LuNi2 Laves phase [Fd-3m], r2SCAN structure | HSE06 | ⟨vF⟩: 5.45 ×10⁵ m/s
amorphous In-Ga-Zn-O (In:Ga:Zn = 1:3:2), Ga atom (neighbours O at 1.80, 1.81, 1.89 and 1.89 Å; nearest metal Ga at 3.09 Å; 2.49 Å from the defect) at interstitial H (charge 0; as H on metal; nearest metals Zn at 1.9 Å, Zn at 2.5 Å, Ga at 2.5 Å, Zn at 2.7 Å and Ga at 3.0 Å) | r2SCAN (remark: a learned potential made the glass; the structure isn't a minimum in HSE06; this form is never the stable one in HSE06) | spin-up minus spin-down s-electron count in the atomic PAW sphere: -0.003 electrons | spin-up minus spin-down p occupancy of the atom's PAW sphere: -0.004 electrons | d-orbital spin population in the atom's PAW sphere: 0.000 electrons
CH3CH(CH3)CH3 adsorbed on Al-terminated θ-CuAl2(001) | RPBE//rev-vdW-DF2 (remark: the same calculation in rev-vdW-DF2 missed its lab check) | adsorption energy ΔE_ads (exothermic negative): 0.15 eV | E_form using CH4 gas and H2 gas as references: 2.51 eV
bare Mo(110), ordered monolayer of the amine C12H27N (R-NH2 → RNH2*, R = dodecyl), 4.77 molecules per nm², 1 per cell | r2SCAN+rVV10 on rev-vdW-DF2 geometries (remark: not checked against measurements) | ΔE_rxn per molecule (vs uncoated surface + gas, negative if favourable): -2.01 eV | work function of the surface without the monolayer: 4.76 eV
wurtzite AlN(0001) sandwiched between short-circuited Re(0001) electrodes, 8 cation planes thick, hcp Re strained to fit the film, abrupt single-domain model | r2SCAN+rVV10 (remark: not checked against measurements) | lower principal value of the electrode's lattice-mismatch strain when fitted to the film (positive if stretched): -2.6 % | major principal strain imposed on the electrode to fit the film (positive in tension): -2.6 %
neutral Ag atom interacting with a neutral Hf atom in vacuum, lowest state found, head-on (180° c.m. scattering), c.m. energies | scalar-relativistic ωB97M-V (remark: not checked against measurements; lacks spin-orbit coupling, which matters here) | closest-approach distance at 1 eV: 2.103 Å | closest-approach distance at 3 eV: 1.954 Å | closest-approach distance at 10 eV: 1.711 Å | closest-approach distance at 30 eV: 1.461 Å | closest-approach distance at 100 eV: 1.189 Å
gas-phase reaction BH2(NMe2) → BH2 + NMe2 | PBE0-D3(BJ) | interatomic distance from boron to the nitrogen atom of the leaving ligand in the reactant: 1.384 Å | Wiberg-Mayer bond order to the leaving group (total): 1.45 | inverse compliance constant of the breaking bond: 692 N/m | atoms-in-molecules (AIM) charge on the leaving ligand in the reactant: -0.69 e | electronic dissociation energy to unrelaxed fragments: 571 kJ mol⁻¹
clean Sb-terminated Si(001)-(2×1), neutral Al atom on Si's site, in-plane supercell area 2.36 nm² | r2SCAN+rVV10 (remark: this method missed its lab check) | second-layer (first subsurface layer) segregation energy, referenced to the ninth layer, negative if favourable: -0.48 eV | ΔE_seg (L9 → L3, trough site between dimer rows), <0 favourable: -0.33 eV | segregation energy from layer 9 to layer 4 (between dimer rows), negative if favorable: -0.19 eV | energy change on moving the atom from the ninth to the fourth layer, beneath a dimer row: 0.11 eV | E_seg(9→6), negative = favourable: -0.02 eV
GaAs [F-43m], Be on Ga's site at the Ga core of the 30° Shockley partial, Burgers vector 1/6⟨112⟩, line along ⟨110⟩, glide plane (111), core structure: glide set, with its core atoms paired along the line, one defect per 16.0 Å of line | HSE06 on r2SCAN geometries (remark: not checked against measurements; includes the potential of a charged line, which depends on the cell) | charge transition level ε(+1/-1) at the dislocation core, relative to the bulk VBM: 0.83 eV
gas-phase reaction Rh(thd)(cod) → Rh(thd) + cod, cod: 1,5-cyclooctadiene, thd: 2,2,6,6-tetramethyl-3,5-heptanedionato | PBE0-D3(BJ) | shortest Rh-C distance to the leaving group in the reactant geometry: 2.087 Å | maximum Rh–C bond distance to the dissociating ligand in the undissociated reactant: 2.103 Å | Wiberg-Mayer bond order to the leaving group (total): 2.06 | atoms-in-molecules (AIM) charge on the leaving ligand in the reactant: -0.07 e | electronic dissociation energy to unrelaxed fragments: 486 kJ mol⁻¹
Ru(0001) (clean surface), C atom (in C2H3O; bonded to 3 H and C) of reacted MeCHO (split into C2H3O (on Ru) and H (on Ru)), adsorbed at a surface density of 0.99 × 10¹⁴ per cm² | r2SCAN ΔSCF on r2SCAN+rVV10 geometries (remark: not checked against measurements; other products may be lower) | core-level C 1s binding-energy shift (relative to C bonded to 3 H and C in gaseous MeCHO, after adding the adsorbate-free surface's work function): -2.02 eV | initial-state part of the C 1s shift (relative to C bonded to 3 H and C in gaseous MeCHO, after adding the adsorbate-free surface's work function): 0.58 eV | final-state (screening) part of the C 1s shift (relative to C bonded to 3 H and C in gaseous MeCHO, after adding the adsorbate-free surface's work function): -2.60 eV
amorphous In-Ga-Zn-O (In:Ga:Zn = 5:1:3), O atom (bonded to 3 In and 1 Zn at 1.92 to 2.30 Å), pristine structure from quench run 2 | HSE06 on r2SCAN geometries (remark: such values missed their lab check; a learned potential made the glass) | ¹⁷O quadrupole coupling constant (C_Q): 3.08 MHz
h-boron nitride [P63/mmc], hydrogen atom occupying a nitrogen lattice site | G0W0 from r2SCAN + r2SCAN+rVV10 relaxation energies (remark: the host's gap may be too narrow; a doubtful quasiparticle; not converged with the cell's size; not checked against measurements) | E(0/2+) - E_VBM: 1.60 eV
MgO [Fm-3m], N on O's site, charge -1, atom: O with 6 Mg at 2.06 to 2.14 Å, 3.0 Å from the defect | HSE06 ΔSCF on r2SCAN geometries (remark: such values missed their lab check) | O 1s BE shift vs. pristine crystal: -0.54 eV
YSi [Cmcm], interstitial Y, in an open site, not as a dumbbell, lowest such form found | r2SCAN + dilute-defect thermodynamics (remark: not checked against measurements; uses lower magnetic states in which it wasn't relaxed) | apparent defect formation energy at 300 °C, stoichiometric composition: 6.56 eV | apparent defect formation energy at 300 °C, 0.2 at.% excess Si: 7.93 eV | apparent defect formation energy at 300 °C, 0.2 at.% excess Y: 4.48 eV
β-Si3N4(0001) (NH2: 6.0 nm⁻², NH: 6.0 nm⁻²), etch step (*N)2(*NH)SiF + HF(g) + H2O(g) → (*N)2SiF2···*NH2 + H2O(g) (HF adding across the Si-N back bond (to *NH), with H2O as the proton's relay; biaxially strained by +4%), A_cell = 1.62 nm² | HSE06-D3(BJ)//r2SCAN+rVV10 with a CCSD(T) cluster correction (remark: not checked against measurements) | combined adsorption energy E_ads of both molecules in the pre-reaction complex (negative if favourable): -1.08 eV | energy of the separated products relative to the separated reactants: 0.13 eV | reaction energy ΔEr (free reactants to adsorbed products, desorption excluded): -0.42 eV | desorption energy E_des of the volatile product: 0.55 eV
one F atom replacing one O atom in amorphous In-Ga-Zn oxide (In:Ga:Zn atomic ratio 1:1:2), O site, original bond lengths Ga–O 1.92 Å, Zn–O 1.94 and 2.03 Å, In–O 2.20 Å, EF at the CBM, referenced to ½F2 and ½O2 | DD-PBE0 (remark: a learned potential made the glass; not checked against measurements; one site in one model) | ΔEf (charge +1): -0.18 eV
layered hexagonal AlN alloyed with Sc (33.3% of the cation sublattice), flat layers imposed, in-plane lattice fixed to that of wurtzite (0001) at -2% biaxial strain, one Al32Sc16N48 special quasirandom structure | r2SCAN+rVV10 (remark: not checked against measurements) | total energy relative to the wurtzite-structure film: 378.6 meV per formula unit
TaF(OH)⁺ → Ta(OH)⁺ + F (gas phase) | ωB97M-V//ωB97X-D3(BJ) (remark: not checked against measurements; a ground state's spin is unsure) | ΔE_diss(0 K): 6.21 eV
[Al(C3H7NO2)(OH)(H2O)4]2+ cation in aqueous media, octahedral, singlet, ligand bound by 1 carboxyl O, protonated at amine N; ligand, in any protonation state: L-alaninate | ωB97M-V/SMD//B3LYP-D4 with no outer waters | HOMO eigenvalue: -10.789 eV | LUMO energy (may be a diffuse state): 0.371 eV | ΔG_solv (implicit solvent): -897.8 kJ mol⁻¹ | dipole moment relative to the centre of mass: 14.17 D
gas-phase dissociation SnCl4(PMe3)⁻ → SnCl4⁻ + PMe3 | ωB97M-V//ωB97X-D3(BJ) (remark: not checked against measurements) | ΔE_diss(0 K): 0.38 eV
freestanding TiO2 thin film with (100) surfaces and 4 cation layers derived from the orthorhombic α-PbO2-type structure (Pbcn), Miller indices referred to a 4.5 × 5.5 × 4.9 Å cell, clean surface | one-shot HSE06 on r2SCAN+rVV10 orbitals and geometries (remark: not checked against measurements; these methods wrongly put other TiO2 phases below rutile) | energy relative to bulk rutile (P42/mnm): 524.0 meV per cation | total energy of the uncleaved crystal relative to that of bulk rutile (space group P42/mnm): -8.7 meV per cation
B/P co-doped amorphous silica (3 B and 2 P per 14 Si, Si28B6P4O75 supercell), reaction Si-O + NH3 → Si-NH2 + H-O of one molecule with one Si-O bond, at one 1.63 Å bond picked for a low transition state, with the attacked Si bonded to 4 O, and the leaving O to 1 P and 1 Si at an angle of 151° to the bond, before the molecule comes | r2SCAN+rVV10 (remark: the glass is a bond-switching model) | partial charge of the attacked silicon from Bader analysis: 3.27 e | leaving O Bader charge: -1.60 e
single Ti atom on free-standing graphene with a divacancy co-doped by N and O alternating over its 4 rim sites | rev-vdW-DF2 on r2SCAN+rVV10 geometries (remark: not checked against measurements; leaving the opening costs more) | barrier to cross the sheet from its landing position: 0.37 eV
D022 titanium trialuminide, D0_22 structure | RPBE + Boltzmann transport (remark: the same calculation in r2SCAN missed its lab check) | phonon-limited electrical resistivity along a at 373 K: 14.0 μΩ cm | ρph along the c axis at 373 K: 15.1 μΩ cm | orientationally averaged phonon-limited resistivity at 373 K: 14.3 μΩ cm
CoSi2 (cobalt disilicide) [Fm-3m], fluorite, under uniaxial compressive stress in the [111] direction | r2SCAN (remark: past the first instability in r2SCAN) | smallest eigenvalue ρv² of the acoustic tensor under 8% compressive strain: -2.7 GPa | smallest eigenvalue ρv² of the acoustic tensor under 12% compressive strain: -45.9 GPa | smallest eigenvalue ρv² of the acoustic tensor under 18% compressive strain: -130.4 GPa
gaseous TaF5(NCMe), name: (acetonitrile)pentafluorotantalum | binary-encounter-Bethe (BEB) theory on Hartree-Fock orbitals with an ωB97M-V threshold (remark: not checked against measurements; its ionization threshold is unsure; Hartree-Fock's electronic state may differ from DFT's) | total electron ionization cross section at 200 eV: 11.9 Å² | total electron ionization cross section at 500 eV: 7.77 Å² | total electron ionization cross section at 1000 eV: 4.93 Å²
amorphous form of Ga2O3, 108 O atoms, pristine structure from quench run 3 | r2SCAN (remark: such values missed their lab check; a learned potential made the glass) | all-site mean magnitude of C_Q (e²qQ/h) for ¹⁷O: 5.03 MHz | mean abs(C_Q) of ¹⁷O (96 sites, O–metal CN = 3): 5.23 MHz | mean abs(C_Q) of ¹⁷O (11 sites, O–metal CN = 4): 3.25 MHz
gaseous Au(C2H4), name: (ethylene)gold | PBE0-D3(BJ)//ωB97X-D3(BJ) (remark: not checked against measurements) | IP_vert: 7.07 eV | adiabatic ionisation energy: 6.75 eV | E(neutral) − E(anion) with both at the neutral equilibrium geometry: 0.82 eV | adiabatic electron affinity EA_ad (anion fragments into a weakly bound complex): 1.69 eV | vertical detachment energy of the anion (weakly bound fragments): 2.17 eV
Si(100)-(2×1), with one H on each dimer atom versus amorphous Si3N4 with 4.3 NH2 and 4.3 NH per nm², initial uptake of SiH2I2 with no inhibitor, P_prec = 10 Pa | transition-state theory on ωB97M-V//r2SCAN+rVV10 (no better than guessing on published processes) (remark: r2SCAN+rVV10 missed its lab check on sticking probabilities; first steps on ideal surfaces, not a film's selectivity; one patch of a glass that a learned potential made; the limits are for a further step that takes 1 s or no time; the slab has a lower form; this approach missed its lab check on selectivity; uptake on H-terminated Si is rough) | lower-limit uptake-rate ratio of hydrogen-passivated silicon to Si3N4 at 250 °C (log10 scale): -15.1 | lower-limit uptake-rate ratio of hydrogen-passivated silicon to Si3N4 at 400 °C (log10 scale): -11.3 | lower-limit uptake-rate ratio of hydrogen-passivated silicon to Si3N4 at 550 °C (log10 scale): -8.8 | upper bound on log₁₀[r_uptake(H-terminated Si)/r_uptake(Si3N4)] at T = 250 °C: -13.6 | upper bound on log₁₀[r_uptake(H-terminated Si)/r_uptake(Si3N4)] at T = 400 °C: -10.1 | upper bound on log₁₀[r_uptake(H-terminated Si)/r_uptake(Si3N4)] at T = 550 °C: -7.8
low-density a-InGaZnO4 model with ρ = 4.75 g·cm⁻³, Ga atom (bonded to 4 O; 2.35 Å from the defect) at interstitial H (charge -1; as a hydroxyl; nearest metals Ga at 2.4 Å, Ga at 2.5 Å, Zn at 2.5 Å, Zn at 3.2 Å and In at 3.4 Å) | r2SCAN (remark: not checked against measurements; a learned potential made the glass; metals trap two of the electrons, and in HSE06 such forms are almost never as stable as charge +1; includes a lasting rearrangement of the glass; without the cell's charged background, about 0.2 eV higher per unit of positive charge; with the core hole its sign may differ) | Ga 1s BE shift (initial state only) vs. mean Ga BE of the defect-free film: 0.53 eV | defect-induced initial-state shift in the Ga 1s binding energy of the same atom: 0.74 eV
CH3CH2CH3 on the (111) surface of copper | r2SCAN+rVV10//rev-vdW-DF2 (remark: the same calculation in rev-vdW-DF2 missed its lab check on binding energies) | Gibbs free energy change on adsorption (harmonic) at 200 °C and 10 Pa: 0.65 eV | Gibbs free energy change on adsorption (harmonic) at 300 °C and 10 Pa: 0.86 eV | Gibbs free energy change on adsorption (harmonic) at 400 °C and 10 Pa: 1.07 eV